Computed values

We ran HSE06+D3 on SnGeS2Se2 [Cm] (+2% biaxial strain in the (100) plane) and found that its lattice parameter a is 13.70 Å, its cell length b is 3.685 Å, its unit cell dimension c is 6.391 Å, its ρ$_{calc}$ is 4.794 g/cm^3, its mean nearest-neighbour distance is 2.512 Å and its shortest center-to-vertex distance in the Ge coordination polyhedron is 2.448 Å.

When Al$_5$CuAg$_2$ [Cmmm, No. 65] is calculated with r2SCAN, the lattice parameter a is 5.563 Å, the cell length b is 15.85 Å, the unit cell dimension c is 2.835 Å, the ρ$_{calc}$ is 5.505 g/cm^3, the mean nearest-neighbour distance is 2.744 Å and the shortest center-to-vertex distance in the Al coordination polyhedron is 2.727 Å.